Calculated properties

Formula	Case	Functional	Remark	Nitrogen 1s ionisation energy referred to the adsorbate-free surface's vacuum level after calibration against a single measured line [eV]
a-SiO2 with OH coverage of 4.1 nm⁻²	N atom (in a molecule with no bond to the surface; bonded to 2 H and C; accepting an H bond from O) of intact adsorbed aniline, θ = 0.69 nm⁻²	PBEsol ΔSCF on r2SCAN+rVV10 geometries	its lab check passed, but had no case like this; one small patch, and a learned potential made the glass; the surface is metastable, as it has a lower form	405.28